First-principles data

vdW-DF2 predicts that ordered MgTe₀.₂₅S₀.₇₅ [No. 215] has a formation energy referenced to the F-43m phases of MgTe and MgS of 49.67 meV per atom.